amorphous phase of InGaZnO4 (270 K/ps quench), O atom (bonded to 2 In and 1 Ga at 1.83 to 2.17 Å), defect-free quenched configuration #8 by r²SCAN with semicore states (remark: such values missed their lab check; a learned potential made the glass) => C_Q(¹⁷O) 5.11 MHz